Calculated properties

formula, system, method, remark, stacking energy relative to AbA BcB [meV per unit cell]
"2L MoSe2 (parallel, AbA/AbA)", "stacking order: bottom → top, anions: uppercase", HSE06-D3(BJ) on r2SCAN+rVV10 geometries, "not checked against measurements; sensitive to the layer spacing, which this method didn't relax", 136.43